Calculated properties

Compound, System, Functional, Remark, net per-cycle Ru growth at 100 °C [atoms/nm²], net per-cycle Ru growth at 300 °C [atoms/nm²]
"thermal ALD of Ru on Ru(0001) from Ru(hfac)2(CO)2, then CH3CH2I, then H2", "doses: 10 Pa for 2 s then 100 Pa for 10 s then 100 Pa for 10 s, with 5 s purges, hfac: hexafluoroacetylacetonate", a mean-field microkinetic model on rev-vdW-DF2 (worse than guessing on published processes), "this model missed its lab check; the model has no sink for the precursor's carbon, so any that stays limits growth; no growth of Ru, with solid C favoured; that may be false, as this functional puts deposition too far uphill", 0.021, 0.097